Calculated properties

According to PET-OMat-S (machine-learned potential), BAlPSb in I2_12_12_1 has a Voigt–Reuss–Hill shear modulus of 51.17 GPa, a VRH-averaged elastic modulus E of 127.3 GPa, a highest phonon frequency at q = 0 for the cell used in the calculation of 573.4 cm-1, a relative energy vs. P-4m2 ordering of -24.85 meV per atom, a Poisson's ratio (Hill) of 0.244 and a H_V (empirical estimate) of 7.726 GPa.
According to DFT-PBEsol, LiCo2IO6 in R3 (+1.5% biaxial strain in the (10-10) plane) has an atomic volume of 10 A^3/atom.
At the TPSS level, strontium zirconium lead oxide (Sr2ZrPbO6) in Pmma shows an average electron effective mass of 0.40 m_0.
At the DFT-PBEsol level, scandium iridium oxide (Sc3IrO6) in R-3 (biaxially strained by +1% in the (0001) plane) (remark: doubtful) shows an average electron effective mass of 2.53 m_0.
At the v2-sregTM level, mu-Co7Mo6 shows a magnetization M of 0.3 Bohr magnetons per atom.
At the DFT-HSE06 level, Ta in Fm-3m shows a density of states N(E) averaged over approximately E_F ± 0.2 eV of 0.858 states/eV per atom and an average electron speed at the Fermi level of 7.183 10⁵ m/s.
According to DFT (LDA), the Ti-Au-Ag compound TiAuAg in I4mm (keeping the ScAuAg lattice) has a magnetization M of 0.1 Bohr magnetons per atom.
At the vdW-DF2 level, C4H6Te4 in P2_1/c shows a density of states N(E) averaged over approximately E_F ± 0.4 eV of 0.170 states/eV per atom.
At the PBEsol0 level, C3H9Br2IS in C2/c shows a calculated E_gap of 4.1 eV.
At the DFT-PBEsol level, RbRuO3 in P21/c (remark: not the ground state) shows an avg. NN distance at the Rb site (5 neighbors) of 2.889 Å.
At the DFT-PBEsol level, cerium platinum silicide (CePtSi) in I4_1md (P = 3 GPa) shows an atomic volume of 20 A^3/atom.
According to DFT-PBEsol, the Ag-Cu compound AgCu in P4/mmm has a density of states N(E) averaged over approximately E_F ± 0.2 eV of 0.284 states/eV per atom.
According to DFT-HSE06, cesium scandium manganese iodide (CsScMnI6) in P312 has a ρ_calc of 3.831 g/cm^3, a nearest-neighbor distance averaged over all atoms of 3.008 Å, a lattice parameter a of 7.519 Å, a c-axis length of 8.802 Å and an avg. NN distance at the I site (2 neighbors) of 2.907 Å.
According to PET-OMat-S (machine-learned potential), the Ru-Co-Pt-Al compound Ru2Co3PtAl6 in P4/mmm has an elastic stiffness coefficient c44 of 111.0 GPa, a Poisson's ratio (Hill) of 0.288, a longitudinal sound velocity v_l (polycrystalline) of 6.102 km/s, a transverse elastic wave velocity in the polycrystal of 3.332 km/s and an elastic-constant Debye temperature T_D of 472.5 K.
According to DFT-r2SCAN, BaCaRu2O6 in P3m1 has a density of states N(E) averaged over approximately E_F ± 0.2 eV of 0.675 states/eV per atom.
At the DFT-r2SCAN level, the Hf-Rh-Cu-Zn compound HfRhCuZn in I-4m2 (keeping the HfRhPtZn lattice) shows a density of states N(E) averaged over approximately E_F ± 0.2 eV of 0.632 states/eV per atom and an average electron speed at the Fermi level of 3.127 10⁵ m/s.